Calculated properties

r2SCAN+rVV10 predicts that Ru_6 on the α-cristobalite SiO2(101) surface, surface Cl concentration 4.9 nm⁻² (lowest heaped or upright form) (remark: may include a change of the surface itself; the program warned about an electronic state) has a minimum Ru-Ru interatomic distance in the cluster of 2.36 Å, a min. distance to a surface oxygen atom of 2.16 Å, a Q_Bader of the cluster of 0.51 e, a net spin magnetization of the cluster by Hirshfeld partitioning of 7.8 Bohr magnetons and a cluster–substrate binding energy excluding the relaxation of the detached cluster (positive = bound) of 2.53 eV.